{"formula": "Al3 Sc4 Ti1", "sg": "P4/mmm", "case": "neutral titanium vacancy defect, simulation box of 32 atoms", "xc": "PBEsol+DMFT", "largest persistent d-electron local moment in the paramagnet [μ_B]": 1.888, "max. d-shell μ_inst [μ_B]": 2.280}
{"formula": "Ag2 Ge1 Mn1 Te4", "sg": "I-42m", "case": "neutral manganese self-interstitial, simulation box of 32 atoms", "xc": "PBEsol+DMFT", "largest persistent d-electron local moment in the paramagnet [μ_B]": 4.172, "max. d-shell μ_inst [μ_B]": 4.234}